Simulation summary

Crystal & Method & Remark & Result \\
\hline
one He atom on free-standing monolayer 1H-WSe2 with one Se vacancy in the upper face & rev-vdW-DF2 on r²SCAN+rVV10 geometries & r2SCAN+rVV10 missed its lab check on the few such cases measured; partly strain, at r2SCAN+rVV10's lattice constant & permeation transition-state energy relative to the gas phase 4.96 eV; sieving barrier relative to the upper-side physisorption well 4.99 eV \\
one He atom on free-standing pristine monolayer 1H-MoTe2 & RPBE-D3(0) on r²SCAN+rVV10 geometries & r2SCAN+rVV10 missed its lab check on the few such cases measured; partly strain, at r2SCAN+rVV10's lattice constant & permeation transition-state energy relative to the gas phase 3.81 eV; permeation barrier from the physisorbed state 3.84 eV; overall translocation barrier relative to the in-pore binding site 0.37 eV \\
one H$_{2}$O molecule on free-standing graphene with a six-atom pore (one ring) & rev-vdW-DF2 on r²SCAN+rVV10 geometries & r2SCAN+rVV10 missed its lab check on the few such cases measured; one such state, which may not be the lowest & energy of the dissociated, chemisorbed fragments relative to the free molecule -7.56 eV \\
one N2 molecule on free-standing monolayer 1H-MoS2 with a hole of one ring (three Mo and three S columns) & rev-vdW-DF2 on r²SCAN+rVV10 geometries & r2SCAN+rVV10 missed its lab check on the few such cases measured; the empty sheet may be in a higher spin state; one such state, which may not be the lowest & energy with respect to the free gas in the chemisorbed configuration -0.79 eV \\